Calculated properties

Q: What does r²SCAN give for Sc3Nb2Fe8Zn2 (space group I-4)?
A: The mass per unit volume is 6.85 g/cm³, the energy relative to competing phases is 93 meV per atom, the E_coh per atom is 4.42 eV/atom and the DOS at EF is 0.77 per eV per atom.